Calculations on EuZnPBr (space group R3̄m, #166) with r2SCAN+rVV10 yield a density of 5.53 g/cm³, a decomposition energy ΔEd (compound minus competing phases) of 48 meV/atom, an E_coh of 3.65 eV per atom and a DOS at EF of 0.11 per eV per atom.

Calculations on DyMg₇ (space group Fm3̄m, #225) (no spin) with PBE yield a density of 2.78 g/cm³ and a DOS at EF of 1.06 per eV per atom.

Calculations on GdPtAu4 (space group R3m) with r2SCAN yield a density of 16.46 g/cm³, a decomposition energy ΔEd (compound minus competing phases) of 8 meV/atom, an E_coh of 4.46 eV per atom and a DOS at EF of 0.44 per eV per atom.

With r2SCAN, we obtain for CsPb (space group C2/c, #15) a density of 5.51 g/cm³, a decomposition energy ΔEd (compound minus competing phases) of 10 meV/atom and an E_coh of 2.15 eV per atom.

With r2SCAN, we obtain for SrLaCoO₄ (space group I4mm, #107) a density of 6.54 g/cm³, a decomposition energy ΔEd (compound minus competing phases) of -18 meV/atom and an E_coh of 5.82 eV per atom.

Calculations on TiPdSb4 (space group I422) with r2SCAN yield a density of 8.08 g/cm³, a decomposition energy ΔEd (compound minus competing phases) of 113 meV/atom, an E_coh of 3.43 eV per atom and a DOS at EF of 0.44 per eV per atom.

Calculations on Ti₃Te₄ (space group C2/m, #12) with PBE yield a density of 6.40 g/cm³, a decomposition energy ΔEd (compound minus competing phases) of 32 meV/atom, an E_coh of 4.37 eV per atom and a DOS at EF of 0.86 per eV per atom.

Calculations on Mn5Be4Ga3 (space group P4/mmm) with r2SCAN+rVV10 yield a density of 6.36 g/cm³, a decomposition energy ΔEd (compound minus competing phases) of 115 meV/atom, an E_coh of 3.63 eV per atom and a DOS at EF of 0.37 per eV per atom.

With PBE, we obtain for LaCoIrSi₂ (space group I4̄m2, #119) a density of 8.69 g/cm³, a decomposition energy ΔEd (compound minus competing phases) of 1 meV/atom, an E_coh of 6.02 eV per atom and a DOS at EF of 0.45 per eV per atom.

With PBE, we obtain for LiAlSi₂N₄ (space group P1, #1) a density of 3.06 g/cm³ and an E_coh of 5.55 eV per atom.

Calculations on Ca₂Ni₅Zn₅ (space group Cmmm, #65) with r2SCAN yield a density of 6.49 g/cm³, a decomposition energy ΔEd (compound minus competing phases) of 8 meV/atom, an E_coh of 3.16 eV per atom and a DOS at EF of 0.45 per eV per atom.

With r2SCAN+rVV10, we obtain for strontium thiogallate (space group I4̄, #82) a density of 3.53 g/cm³, a decomposition energy ΔEd (compound minus competing phases) of 60 meV/atom and an E_coh of 4.23 eV per atom.

Calculations on Cs₂Co₂O₅ (space group Cmce, #64) with r2SCAN+rVV10 yield a density of 4.40 g/cm³, a decomposition energy ΔEd (compound minus competing phases) of 105 meV/atom and an E_coh of 4.22 eV per atom.

Calculations on ZrFe₃CoP₂ (space group Pmn2₁, #31) with r2SCAN yield a density of 7.13 g/cm³, an E_coh of 5.11 eV per atom and a DOS at EF of 0.51 per eV per atom.

Calculations on LaSc4Al5 (space group R-3m) (no spin) with r2SCAN yield a density of 3.61 g/cm³, an E_coh of 4.20 eV per atom and a DOS at EF of 0.368 per eV per atom.

With PBE, we obtain for CoNbF₆ (space group Fm3̄m, #225) a density of 3.35 g/cm³, a decomposition energy ΔEd (compound minus competing phases) of 90 meV/atom and an E_coh of 4.94 eV per atom.

Calculations on K₂CrS₂ (space group Immm, #71) with r2SCAN yield a density of 2.57 g/cm³, a decomposition energy ΔEd (compound minus competing phases) of 3 meV/atom and an E_coh of 3.39 eV per atom.

Calculations on CaSiBH (space group P3m1) with PBE yield a density of 2.56 g/cm³, a decomposition energy ΔEd (compound minus competing phases) of 123 meV/atom and an E_coh of 4.05 eV per atom.

Calculations on SrNiRuAs₂ (space group P4/nmm, #129) with r2SCAN yield a density of 6.90 g/cm³, an E_coh of 4.44 eV per atom and a DOS at EF of 0.601 per eV per atom.

Calculations on cristobalite-type BAsO4 (space group I-4) with PBE yield a density of 3.46 g/cm³, a decomposition energy ΔEd (compound minus competing phases) of -65 meV/atom and an E_coh of 5.29 eV per atom. In experiments on BAsO4 (I-4), the density is 3.64 g/cm³.

With r2SCAN+rVV10, we obtain for rubidium hexabromoplatinate (space group P6₃mc, #186) a density of 5.07 g/cm³, a decomposition energy ΔEd (compound minus competing phases) of 20 meV/atom and an E_coh of 3.02 eV per atom.

Calculations on Bi₂Al₂Cr₂O₉ (space group P2, #3) with r2SCAN yield a density of 6.51 g/cm³, a decomposition energy ΔEd (compound minus competing phases) of 84 meV/atom and an E_coh of 5.23 eV per atom.

With r2SCAN, we obtain for ScCu2Al (space group Fm-3m) a density of 5.66 g/cm³, a decomposition energy ΔEd (compound minus competing phases) of -34 meV/atom, an E_coh of 4.29 eV per atom and a DOS at EF of 0.37 per eV per atom.

With r2SCAN+rVV10, we obtain for cesium hydride (space group Cmcm, #63) a density of 3.95 g/cm³, a decomposition energy ΔEd (compound minus competing phases) of 16 meV/atom and an E_coh of 1.84 eV per atom. Experiment gives CsH (Fm-3m) a cohesive energy of 82.7 kcal/mol (298 K). Experiment gives CsH (rock salt, Fm-3m) a density of 3.42 g/cm³ (direct determination).

Calculations on LaNi2B2C (space group I4/mmm) with r2SCAN yield a density of 6.90 g/cm³, a decomposition energy ΔEd (compound minus competing phases) of 3 meV/atom, an E_coh of 6.01 eV per atom and a DOS at EF of 0.36 per eV per atom.

With r2SCAN+rVV10, we obtain for Pb(PF₆)₂ (space group P4̄m2, #115) a density of 3.93 g/cm³, a decomposition energy ΔEd (compound minus competing phases) of 30 meV/atom and an E_coh of 4.18 eV per atom.

With r2SCAN, we obtain for alpha-stannous pyrophosphate a density of 4.02 g/cm³, a decomposition energy ΔEd (compound minus competing phases) of 16 meV/atom and an E_coh of 5.06 eV per atom. In experiments on Sn2P2O7 (phase not stated), the density is 4.009 g/cm³ (amorphous powder).

Calculations on α-Zr₂N₂S with PBE yield a density of 5.48 g/cm³ and an E_coh of 6.90 eV per atom.

With r2SCAN, we obtain for TlBO₃ (space group R3̄c, #167) a density of 7.58 g/cm³, a decomposition energy ΔEd (compound minus competing phases) of -39 meV/atom and an E_coh of 5.06 eV per atom.

Calculations on VMnCoGa (space group F-43m) with r2SCAN yield a density of 7.93 g/cm³, a decomposition energy ΔEd (compound minus competing phases) of 121 meV/atom, an E_coh of 4.06 eV per atom and a DOS at EF of 0.44 per eV per atom.

Calculations on Lu₂Fe₃Co (space group R3̄m, #166) with r2SCAN yield a density of 10.33 g/cm³, a decomposition energy ΔEd (compound minus competing phases) of -32 meV/atom, an E_coh of 4.72 eV per atom and a DOS at EF of 0.27 per eV per atom.

Calculations on Ba₂Bi (space group I4/mmm, #139) with r2SCAN yield a density of 5.89 g/cm³, a decomposition energy ΔEd (compound minus competing phases) of 23 meV/atom, an E_coh of 3.11 eV per atom and a DOS at EF of 0.40 per eV per atom.